First-principles data

Task: estimate the RPBE//rev-vdW-DF2 result for (CH3)3CNH2 adsorbed on the MeCp-precovered Ru(0001) surface (1.9 MeCp/nm²) (supercell area of 1.59 nm²) (remark: the same calculation in rev-vdW-DF2 missed its lab check on clean surfaces; the clean surface's cell may differ in width).
Answer: adsorption energy relative to that on the clean surface (positive = destabilized) 0.41 eV